First-principles data

Formula	System	Method	Remark	Quadrupole coupling C_Q of ¹⁷O [MHz]
InGaZnO4 in the amorphous phase	O atom (bonded to 2 Ga and 2 Zn; 3.87 Å from the defect) at an O vacancy (charge 0; the missing O was bonded to 2 Ga and 1 Zn; nearest metals Ga at 1.6 Å, Zn at 1.6 Å, Ga at 1.7 Å, Zn at 3.1 Å and In at 3.3 Å)	LAK on r2SCAN geometries	such values missed their lab check; a learned potential made the glass	-1.51